crystal, symmetry, case, method, remark, result
Cs₂Cu₂SSe, Amm2, "Cu_S[0] defect, 36 atoms per supercell", r2SCAN+rVV10, -, calculated energy gap between occupied and unoccupied states 0.777 eV
Ir3Fe4, I4/mmm, -, GAM, -, magnetic moment per atom 1.9 μB/atom
Cd₅MgS₂Se₄, R3, -, HSE06, -, calculated widest band gap in the vicinity of the Fermi level 2.044 eV; calculated energy gap between occupied and unoccupied states 2.044 eV
BaSrIn2P2, Imma, -, PET-MAD-S 1.6 (machine-learned potential), -, bulk modulus B 35 GPa
wollastonite-type calcium metagermanate, -, "Sn_Ge defect (site 2 of 3), sublattice concentration 1/6", HSE06, -, a-axis lattice constant 7.385 Å; lattice constant b 7.594 Å; length of lattice vector c 8.225 Å; avg. dopant–NN distance (4 neighbors) 1.925 Å; relative change in volume per atom 2.186 %
BaO₈RuV₂(101̄0) slab, P3̄m1, film thickness 14.3 Å, PBEsol, -, γ_surf 1.3 J/m2
Nb₂PtS₆, C2/m, "sheet, 1L nanosheet", rev-vdW-DF2, doubtful, workfunction 5.7 eV
Au₂Nb₂Rh, Immm, -, PBEsol, -, enthalpy of formation -0.3 eV atom⁻¹
Ir4Bi3SbSe4, R3, -, PET-MAD-S 1.6 (machine-learned potential), -, bulk modulus B 122 GPa
Ta7Fe6, R-3m, "(10-11) surface, 4.2 Å film", PBEsol+DMFT, -, largest local d moment surviving at long times in the paramagnet 1.645 μB; maximum instantaneous local moment of a d shell 2.270 μB; mass enhancement m*/m 2.096
Hf₅SSe₈Te, Cm, "sheet, 2L", vdW-DF-cx, -, IP 5.5 eV
S₆Sn₂Te, P3̄1m, "sheet, 2L", revTPSS, -, calculated direct band gap 1.751 eV